Computed values

We ran harmonic transition-state theory on r2SCAN+rVV10//rev-vdW-DF2 on the surface reaction CCCC_ads → CCC_ads + C$_{ads}$ at the Al-terminated (110) surface of Al$_{3}$Ti (remark: the same calculation in rev-vdW-DF2 missed its lab check on barriers; the surface itself rearranges) and found that its log10 of the forward rate constant in s⁻¹ at 200 °C is 7.7, its log10 of the forward rate constant in s⁻¹ at 300 °C is 8.7, its log10 of the forward rate constant in s⁻¹ at 400 °C is 9.4 and its log10 of the reverse reaction rate per site in s⁻¹ at unit coverages and 300 °C is 0.6. We ran harmonic transition-state theory on RPBE//rev-vdW-DF2 on OSiO(a) → SiO(a) + O(a) on the Ir(111) facet and found that its log10 of the forward rate constant in s⁻¹ at 200 °C is 4.7, its log10 of the forward rate constant in s⁻¹ at 300 °C is 6.3, its log10 of the forward rate constant in s⁻¹ at 400 °C is 7.4 and its log10 of the reverse reaction rate per site in s⁻¹ at unit coverages and 300 °C is 6.1. We ran harmonic transition-state theory on RPBE//rev-vdW-DF2 on CH$_{3}$NH$_{2}$(ads) → CH$_{3}$NH(ads) + H(ads) on Si-terminated CoSi$_{2}$(111) and found that its log10 of the forward rate constant in s⁻¹ at 200 °C is 4.2, its log10 of the forward rate constant in s⁻¹ at 300 °C is 5.7, its log10 of the forward rate constant in s⁻¹ at 400 °C is 6.8, its log10 of the reverse reaction rate per site in s⁻¹ at unit coverages and 300 °C is 4.7 and its log10 of the reactive sticking probability at 300 °C is -6.5. When Mo(CH$_{3}$)Cl(a) → Mo(CH$_{3}$)(a) + Cl(a) on the Mo(321) facet is calculated with harmonic transition-state theory on RPBE//rev-vdW-DF2, the log10 of the forward rate constant in s⁻¹ at 200 °C is 12.6, the log10 of the forward rate constant in s⁻¹ at 300 °C is 12.6, the log10 of the forward rate constant in s⁻¹ at 400 °C is 12.7 and the log10 of the reverse reaction rate per site in s⁻¹ at unit coverages and 300 °C is 8.8. We ran harmonic transition-state theory on rev-vdW-DF2 on the bond-breaking step that turns adsorbed Al(C$_{2}$H$_{5}$)$_{2}$F into adsorbed Al(C$_{2}$H$_{5}$)$_{2}$ plus fluorine adatom on Al/Ir-terminated IrAl(110) (remark: this method missed its lab check on barriers) and found that its log10 of the forward rate constant in s⁻¹ at 200 °C is 3.2, its log10 of the forward rate constant in s⁻¹ at 300 °C is 5.1, its log10 of the forward rate constant in s⁻¹ at 400 °C is 6.5, its log10 of the reverse reaction rate per site in s⁻¹ at unit coverages and 300 °C is 12.5 and its log10 of the reactive sticking probability at 300 °C is 0.0. We ran harmonic transition-state theory on RPBE//rev-vdW-DF2 on the reaction PO* → O* + P* on Rh(111) and found that its log10 of the forward rate constant in s⁻¹ at 200 °C is -4.5, its log10 of the forward rate constant in s⁻¹ at 300 °C is -1.5, its log10 of the forward rate constant in s⁻¹ at 400 °C is 0.6 and its log10 of the reverse reaction rate per site in s⁻¹ at unit coverages and 300 °C is 3.4. When CH$_{3}$C(CH$_{3}$)N(ads) → CH$_{3}$C(CH$_{2}$)N(ads) + H(ads) on Si-terminated NiSi$_{2}$(111) is calculated with harmonic transition-state theory on optB88-vdW//rev-vdW-DF2 (remark: the same calculation in rev-vdW-DF2 missed its lab check on barriers), the log10 of the forward rate constant in s⁻¹ at 200 °C is 0.9, the log10 of the forward rate constant in s⁻¹ at 300 °C is 2.8, the log10 of the forward rate constant in s⁻¹ at 400 °C is 4.1 and the log10 of the reverse reaction rate per site in s⁻¹ at unit coverages and 300 °C is 3.9. We ran harmonic transition-state theory on optB88-vdW//rev-vdW-DF2 on the reaction SiClOCH(CH3)2* → SiOCH(CH3)2* + Cl* on Si-terminated C49-TiSi2(021) (axes a < c < b) (remark: the same calculation in rev-vdW-DF2 missed its lab check on barriers; the surface itself rearranges; the barrier may be too low, as DFT didn't follow the whole path) and found that its log10 of the forward rate constant in s⁻¹ at 200 °C is 9.5, its log10 of the forward rate constant in s⁻¹ at 300 °C is 10.1, its log10 of the forward rate constant in s⁻¹ at 400 °C is 10.4 and its log10 of the reverse reaction rate per site in s⁻¹ at unit coverages and 300 °C is 5.8. When dissociation of adsorbed CHC into C2* and H* on Al-terminated θ-CuAl$_{2}$(001) is calculated with harmonic transition-state theory on rev-vdW-DF2 (remark: this method missed its lab check on barriers; the surface itself rearranges), the log10 of the forward rate constant in s⁻¹ at 200 °C is 5.2, the log10 of the forward rate constant in s⁻¹ at 300 °C is 6.6, the log10 of the forward rate constant in s⁻¹ at 400 °C is 7.7 and the log10 of the reverse reaction rate per site in s⁻¹ at unit coverages and 300 °C is 8.2. When ring-opening reaction of cyclo[C(CHC)CHCHCHCH]* to adsorbed CHCHCHCHCCHC over Ni(111) is calculated with harmonic transition-state theory on rev-vdW-DF2 (remark: this method missed its lab check on barriers), the log10 of the forward rate constant in s⁻¹ at 200 °C is 4.5, the log10 of the forward rate constant in s⁻¹ at 300 °C is 6.0, the log10 of the forward rate constant in s⁻¹ at 400 °C is 7.1 and the log10(k$_{rev}$/s⁻¹) at 300 °C is 11.0. We ran harmonic transition-state theory on optB88-vdW//rev-vdW-DF2 on the reaction Al(CH3CH(CH2)CH3)(N(CH3)2)* → Al(CH3CH(CH2)CH3)* + N(CH3)2* on Al-terminated Al3Ta(110) (remark: the same calculation in rev-vdW-DF2 missed its lab check on barriers) and found that its log10 of the forward rate constant in s⁻¹ at 200 °C is 2.8, its log10 of the forward rate constant in s⁻¹ at 300 °C is 4.7, its log10 of the forward rate constant in s⁻¹ at 400 °C is 6.0 and its log10 of the reverse reaction rate per site in s⁻¹ at unit coverages and 300 °C is 9.2. When *Al(CH$_{3}$)$_{2}$Cl$_{2}$ + *CoCl → *Al(CH$_{3}$)Cl$_{2}$ + *Co(CH$_{3}$)Cl on the mixed Al/Co-terminated CoAl(110) surface is calculated with harmonic transition-state theory on r2SCAN+rVV10//rev-vdW-DF2 (remark: the same calculation in rev-vdW-DF2 missed its lab check on barriers; a bond is so stretched that an adsorbate may be little more than its pieces; a pose with a barely broken bond is lower; the energy of spin polarization is rev-vdW-DF2's; the program warned about an electronic state; the slab's lower magnetic state isn't used; further bonds break past the saddle), the base-10 logarithm of the per-site forward rate constant in s⁻¹ at 200 °C and unit coverages is 6.2, the base-10 logarithm of the per-site forward rate constant in s⁻¹ at 300 °C and unit coverages is 7.2 and the base-10 logarithm of the per-site forward rate constant in s⁻¹ at 400 °C and unit coverages is 8.0. We ran harmonic transition-state theory on optB88-vdW//rev-vdW-DF2 on the bond-breaking step that turns adsorbed CH$_{3}$CCCCH$_{3}$ into adsorbed CH$_{3}$CCCCH$_{2}$ plus hydrogen adatom on Al/Rh-terminated RhAl(110) (remark: the same calculation in rev-vdW-DF2 missed its lab check on barriers) and found that its log10 of the forward rate constant in s⁻¹ at 200 °C is 5.1, its log10 of the forward rate constant in s⁻¹ at 300 °C is 6.4, its log10 of the forward rate constant in s⁻¹ at 400 °C is 7.4 and its log10 of the reverse reaction rate per site in s⁻¹ at unit coverages and 300 °C is 5.4. When SiIOH(ads) → SiOH(ads) + I(ads) on Si-terminated Mo$_{3}$Si(110) is calculated with harmonic transition-state theory on rev-vdW-DF2 (remark: this method missed its lab check on barriers), the log10 of the forward rate constant in s⁻¹ at 200 °C is 11.5, the log10 of the forward rate constant in s⁻¹ at 300 °C is 11.7, the log10 of the forward rate constant in s⁻¹ at 400 °C is 11.9 and the log10 of the reverse reaction rate per site in s⁻¹ at unit coverages and 300 °C is 10.9. We ran harmonic transition-state theory on optB88-vdW//rev-vdW-DF2 on the reaction Ru(EtCp)2* + O* → Ru(cyclo[C(CHCH3)CHCHCHCH])(EtCp)* + OH* on Ru(0001) precovered with 5.0 O per nm² (1.59 nm² of surface per periodic cell) (remark: the same calculation in rev-vdW-DF2 missed its lab check on clean surfaces' barriers; no saddle, and the path may rise further; may be too fast, as any rise to the separated fragments isn't counted) and found that its base-10 logarithm of the per-site forward rate constant in s⁻¹ at 200 °C and unit coverages is -0.6, its base-10 logarithm of the per-site forward rate constant in s⁻¹ at 300 °C and unit coverages is 1.7 and its base-10 logarithm of the per-site forward rate constant in s⁻¹ at 400 °C and unit coverages is 3.4. We ran harmonic transition-state theory on RPBE//rev-vdW-DF2 on the elementary step Mo(NH$_{3}$)* → Mo(NH$_{2}$)* + H* on β-Mo$_{2}$N(001) (Mo/N termination) (remark: the barrier may be too low, as DFT didn't follow the whole path) and found that its log10 of the forward rate constant in s⁻¹ at 200 °C is 5.3, its log10 of the forward rate constant in s⁻¹ at 300 °C is 6.5, its log10 of the forward rate constant in s⁻¹ at 400 °C is 7.3 and its log10 of the reverse reaction rate per site in s⁻¹ at unit coverages and 300 °C is 4.7. When the reaction SiCHCH2* → CH2CH* + Si* on Cu(111) is calculated with harmonic transition-state theory on r2SCAN+rVV10//rev-vdW-DF2 (remark: the same calculation in rev-vdW-DF2 missed its lab check on barriers; the saddle has no imaginary mode on a rigid slab), the log10 of the forward rate constant in s⁻¹ at 200 °C is 3.2, the log10 of the forward rate constant in s⁻¹ at 300 °C is 4.7, the log10 of the forward rate constant in s⁻¹ at 400 °C is 5.7 and the log10 of the reverse reaction rate per site in s⁻¹ at unit coverages and 300 °C is 11.9. When the reaction cyclo[CH(SiH2)CHCHCHCH]* → (Cp)* + SiH2* on Co/Si-terminated CoSi(100) is calculated with harmonic transition-state theory on r2SCAN+rVV10//rev-vdW-DF2 (remark: the same calculation in rev-vdW-DF2 missed its lab check on barriers; the slab's lower magnetic state isn't used), the log10 of the forward rate constant in s⁻¹ at 200 °C is 4.7, the log10 of the forward rate constant in s⁻¹ at 300 °C is 6.3, the log10 of the forward rate constant in s⁻¹ at 400 °C is 7.5 and the log10 of the reverse reaction rate per site in s⁻¹ at unit coverages and 300 °C is 8.5. When AlH$_{2}$(N(CH$_{3}$)$_{3}$)(ads) → AlH(N(CH$_{3}$)$_{3}$)(ads) + H(ads) on Co(0001) is calculated with harmonic transition-state theory on RPBE//rev-vdW-DF2, the log10 of the forward rate constant in s⁻¹ at 200 °C is 13.0, the log10 of the forward rate constant in s⁻¹ at 300 °C is 13.1, the log10 of the forward rate constant in s⁻¹ at 400 °C is 13.1 and the log10 of the reverse reaction rate per site in s⁻¹ at unit coverages and 300 °C is 11.7. We ran harmonic transition-state theory on r2SCAN+rVV10//rev-vdW-DF2 on CH$_{3}$C* dissociation to CH$_{3}$* + C* on MnP-type RhSi(011) (Si termination, b < a < c setting) (remark: the same calculation in rev-vdW-DF2 missed its lab check on barriers) and found that its log10 of the forward rate constant in s⁻¹ at 200 °C is -5.8, its log10 of the forward rate constant in s⁻¹ at 300 °C is -2.4, its log10 of the forward rate constant in s⁻¹ at 400 °C is 0.0 and its log10 of the reverse reaction rate per site in s⁻¹ at unit coverages and 300 °C is -3.1. We ran harmonic transition-state theory on optB88-vdW//rev-vdW-DF2 on Ir(CH$_{2}$CHCH)(CO)$_{3}$* → Ir(CO)$_{3}$* + CH$_{2}$CHCH* on Si-terminated IrSi(011) (b < a < c) (remark: the same calculation in rev-vdW-DF2 missed its lab check on barriers; a lower path, on which other bonds change too, may exist) and found that its log10 of the forward rate constant in s⁻¹ at 200 °C is 2.5, its log10 of the forward rate constant in s⁻¹ at 300 °C is 4.1, its log10 of the forward rate constant in s⁻¹ at 400 °C is 5.2 and its log10 of the reverse reaction rate per site in s⁻¹ at unit coverages and 300 °C is -4.7. We ran harmonic transition-state theory on rev-vdW-DF2 on CH$_{3}$CH* -> CH$_{3}$C* + H* on δ-Ni$_{2}$Si(100) with Ni termination, in the b < a < c setting (remark: this method missed its lab check on barriers) and found that its log10 of the forward rate constant in s⁻¹ at 200 °C is 6.5, its log10 of the forward rate constant in s⁻¹ at 300 °C is 7.7, its log10 of the forward rate constant in s⁻¹ at 400 °C is 8.5 and its log10 of the reverse reaction rate per site in s⁻¹ at unit coverages and 300 °C is 8.5. We ran harmonic transition-state theory on rev-vdW-DF2 on the reaction Hf(N(CH3)2)(NH2)* → Hf(N(CH3)2)* + NH2* on Hf/N-terminated HfN(100) (remark: this method missed its lab check on barriers; the program warned about an electronic state) and found that its log10 of the forward rate constant in s⁻¹ at 200 °C is -2.1, its log10 of the forward rate constant in s⁻¹ at 300 °C is 0.6, its log10 of the forward rate constant in s⁻¹ at 400 °C is 2.4 and its log10 of the reverse reaction rate per site in s⁻¹ at unit coverages and 300 °C is 13.0. When the breakup of surface-bound SiH$_{2}$N(CH$_{3}$)$_{2}$ into an adsorbed SiHN(CH$_{3}$)$_{2}$ fragment and one hydrogen adatom on the scandium/silicon-terminated (010) face of ScSi (c the shortest axis, b the longest) is calculated with harmonic transition-state theory on rev-vdW-DF2 (remark: this method missed its lab check on barriers; the program warned about an electronic state), the log10 of the forward rate constant in s⁻¹ at 200 °C is 10.2, the log10 of the forward rate constant in s⁻¹ at 300 °C is 10.5, the log10 of the forward rate constant in s⁻¹ at 400 °C is 10.7 and the log10 of the reverse reaction rate per site in s⁻¹ at unit coverages and 300 °C is 8.5.